formula & symmetry & case & theory & lowest optical-branch frequency at the BZ center (negative for an imaginary mode) [cm⁻¹] \\
\hline
Lu2Zr2Ag & I4/mmm & on the lattice of Sc2Zr2Ag & DFT-PBEsol & 64.23 \\